Computed values

We ran r²SCAN+rVV10 on a Ga(Ge) center in triclinic Ge4SeS3 (P-1) (an ordered alloy, on the 2i site with 3 S neighbours at a mean 2.44 Å) and found that its distance from the Ga atom to its nearest neighbour, S (charge +1) is 2.31 Å and its displacement of the Ga atom from the lattice site (charge +1) is 0.27 Å.

When the reaction PH3(g) → PH2* + H* (dissociative adsorption; PH2 goes to the Ga atom and H to the As atom) at two bonded surface atoms (bare Ga and bare As) on clean GaAs(110), strained by −3.0% in its plane (1.27 nm² cell) is calculated with r²SCAN+rVV10, the Bader charge of the reacting As atom at the transition state is -0.61 e, the Bader charge of the reacting Ga atom at the transition state is 0.76 e, the Bader charge of the reacting P atom at the transition state is 0.81 e and the Bader charge of the reacting H atom at the transition state is 0.02 e.

We ran r²SCAN-D4//ωB97X-D3(BJ) on gaseous Mo(SiH3O)(acac)2(OH) (acac: acetylacetonate) (remark: the singlet is spin-contaminated, so the true gap may be twice this) and found that its energy of the singlet relative to the triplet is 36.8 kJ/mol.

We ran r2SCAN on Hg on Mg's site in MgO (Fm-3m) (net spin 1 μB at charge -1 and 0 μB at charge -2) (remark: such values missed their lab check) and found that its emission width at 0 K (hole capture at charge -2) is 0.67 eV.

When RP Sr4Zr3O10 ((001) film at +2% biaxial strain, space group P21/c) is calculated with r²SCAN+rVV10 (remark: not checked against measurements; the Ruddlesden-Popper cell can't hold tilts that may lower it), the effective coordination number of Zr is 6, the largest displacement of Zr from its ideal site is 0.12 Å and the largest displacement of O from its ideal site is 0.47 Å.

We ran ωB97M-V/SMD//B3LYP-D4 on Si–Ge bond cleavage in SiH2(OH)-GeH3 (a cluster model of SiGe) by HF together with H3O⁺ in aqueous solution (3 further explicit waters, etchant at 1 mol/L, its parts already together, associative path) (remark: this method missed its lab check) and found that its electronic energy of the reactant complex relative to the separated reactants is -36.6 kJ/mol, its electronic energy of the first transition state relative to the separated reactants (Si-F forms and H transfer) is -0.1 kJ/mol, its electronic energy of the intermediate relative to the separated reactants (adduct) is -6.3 kJ/mol, its electronic energy of the second transition state relative to the separated reactants (Si-Ge breaks and 2 H transfers) is 26.7 kJ/mol and its electronic energy of the product complex relative to the separated reactants is -141.8 kJ/mol.

When one impact of a neutral 25 eV Ne atom on (2×1)-reconstructed silicon (100) surface with one fluorine atom bonded to each dimer atom (incident along the normal, on a line that passes 1.31 Å from Si 2.5 Å below the top and 0.63 Å from Si 3.9 Å below the top, slab at 0 K, depths below the host's highest atom, negative above it) is calculated with r²SCAN molecular dynamics (remark: one trajectory, not a mean), the kinetic energy of the projectile (at 26.3 fs) is 23.44 eV, the kinetic energy of the projectile (at 30.7 fs) is 21.42 eV, the kinetic energy of the projectile (at 45.9 fs) is 4.32 eV, the kinetic energy of the projectile (at 69.8 fs) is 0.75 eV, the kinetic energy of the projectile (at 214.7 fs) is 0.51 eV and the kinetic energy of the projectile (at 343.7 fs) is 0.72 eV.

We ran LAK on r²SCAN geometries on an In atom (bonded to 6 O; to 5 O without the defect; 2.53 Å from the defect) at interstitial H (charge +1; as a hydroxyl; nearest metals In at 2.5 Å, In at 2.5 Å, In at 2.8 Å, In at 3.0 Å and In at 3.1 Å) in amorphous In-Ga oxide (In:Ga = 2:1) (remark: such values missed their lab check, which had only other elements; a learned potential made the glass) and found that its quadrupole coupling C_Q of ¹¹⁵In is 282 MHz.